{"formula": "O-vacancy defect near the interface of an amorphous La2O3 film on amorphous SiO2", "case": "4.1 Å into a-La2O3 from interface 1, 4 La neighbors, EF = E_VBM(a-La2O3), O2 molecule reference", "xc": "r2SCAN meta-GGA", "remark": "one site in one model; a nearby site is lower; a lower state of another sort isn't counted; a lower structure may be missing; not checked against measurements", "formation energy, charge state +2 [eV]": 0.42}